Computed values

ordered Cs$_{0.5}$Li$_{0.5}$ClF$_4$ in C2/m by r2SCAN meta-GGA => Cl–F nearest-neighbor distance 1.80 Å, Li–F nearest-neighbor distance 1.97 Å, Cs–F nearest-neighbor distance 2.99 Å
La$_2$Ni$_3$PtGa$_4$ in P-4m2 by r2SCAN meta-GGA => Ni–Ga nearest-neighbor distance 2.42 Å, Pt–Ga nearest-neighbor distance 2.50 Å, La–Ni nearest-neighbor distance 3.21 Å
Sr$_2$CoScO$_5$ in P2$_1$ by r²SCAN+U => Co–O nearest-neighbor distance 1.77 Å, Sc–O nearest-neighbor distance 2.02 Å, Sr–O nearest-neighbor distance 2.49 Å
BaPd$_2$Si$_2$ in C2/m by r2SCAN meta-GGA => Pd–Si nearest-neighbor distance 2.41 Å, Ba–Pd nearest-neighbor distance 3.40 Å
LaMg$_3$Ag in Pnma by r2SCAN meta-GGA => Mg–Ag nearest-neighbor distance 2.76 Å, La–Ag nearest-neighbor distance 3.30 Å
DyPdPb in P-62m by r2SCAN meta-GGA => Pd–Pb nearest-neighbor distance 2.84 Å, Dy–Pd nearest-neighbor distance 3.06 Å
CsSnAsBr$_6$ in P312 by r²SCAN+rVV10 => As–Br nearest-neighbor distance 2.66 Å, Sn–Br nearest-neighbor distance 2.97 Å, Cs–Br nearest-neighbor distance 3.55 Å
TiPd12Bi3 in P4/mmm by r2SCAN meta-GGA => shortest Pd–Pd bond length 2.72 Å, Ti–Pd nearest-neighbor distance 2.72 Å, Pd–Bi nearest-neighbor distance 2.86 Å
C$_2$H$_{10}$K$_4$N$_2$OPbSe$_4$ in P-1 by r²SCAN+rVV10 => O–H nearest-neighbor distance 0.98 Å, N–H nearest-neighbor distance 1.02 Å, C–H nearest-neighbor distance 1.10 Å, H–Se nearest-neighbor distance 2.38 Å, Pb–Se nearest-neighbor distance 2.62 Å, K–O nearest-neighbor distance 2.77 Å
Sc$_3$CuGa$_3$Ge$_2$ in P-62m by r2SCAN meta-GGA => Cu–Ga nearest-neighbor distance 2.54 Å, Ga–Ge nearest-neighbor distance 2.62 Å, Sc–Cu nearest-neighbor distance 2.70 Å
Ca3(BO3)P in P63/mmc by r2SCAN meta-GGA => B–O nearest-neighbor distance 1.37 Å, Ca–O nearest-neighbor distance 2.34 Å, Ca–P nearest-neighbor distance 2.97 Å
Ti$_3$Mn$_5$P$_4$ in Pm by r2SCAN meta-GGA => Mn–P nearest-neighbor distance 2.31 Å, Ti–P nearest-neighbor distance 2.53 Å
Ag2NiBr6 in P21/c by r²SCAN+U+rVV10 => Ni–Br nearest-neighbor distance 2.49 Å, Ag–Br nearest-neighbor distance 2.58 Å
Tl$_2$PtF$_5$ in Immm by r2SCAN meta-GGA => Pt–F nearest-neighbor distance 1.98 Å, Tl–F nearest-neighbor distance 2.74 Å
Ba$_2$CaCu$_2$ZnO$_6$ in P4/mmm by r2SCAN meta-GGA => Zn–O nearest-neighbor distance 1.75 Å, Cu–O nearest-neighbor distance 1.93 Å, Ca–O nearest-neighbor distance 2.48 Å, Ba–O nearest-neighbor distance 2.72 Å
Mg$_6$RhIr in Pmm2 by r2SCAN meta-GGA => shortest Mg–Mg bond length 2.77 Å, Mg–Ir nearest-neighbor distance 2.81 Å, Mg–Rh nearest-neighbor distance 2.83 Å
Ca3InO in P63/mmc by r2SCAN meta-GGA => Ca–O nearest-neighbor distance 2.38 Å, Ca–In nearest-neighbor distance 3.45 Å
Li4ZnNpO6 in C2 by r2SCAN meta-GGA => Np–O nearest-neighbor distance 2.03 Å, Li–O nearest-neighbor distance 2.09 Å, Zn–O nearest-neighbor distance 2.11 Å
LiHgSBr in Pmma by r²SCAN+rVV10 => Hg–S nearest-neighbor distance 2.36 Å, Li–S nearest-neighbor distance 2.45 Å, Li–Br nearest-neighbor distance 2.47 Å
K2Te in Fm-3m by r²SCAN+rVV10 => K–Te nearest-neighbor distance 3.52 Å
KYbAsS$_4$ in P2$_1$/m by r²SCAN+rVV10 => As–S nearest-neighbor distance 2.18 Å, Yb–S nearest-neighbor distance 2.80 Å, K–S nearest-neighbor distance 3.16 Å
BaY$_5$Zn$_6$ in Cmmm by r2SCAN meta-GGA => Y–Zn nearest-neighbor distance 2.99 Å, Ba–Zn nearest-neighbor distance 3.25 Å
NbMn$_2$Rh$_3$ in Cmmm by r2SCAN meta-GGA => Nb–Rh nearest-neighbor distance 2.62 Å, Mn–Rh nearest-neighbor distance 2.66 Å
Ti12Zn3Ga in P4/mmm by r2SCAN meta-GGA => Ti–Ga nearest-neighbor distance 2.83 Å, shortest Ti–Ti bond length 2.83 Å, Ti–Zn nearest-neighbor distance 2.83 Å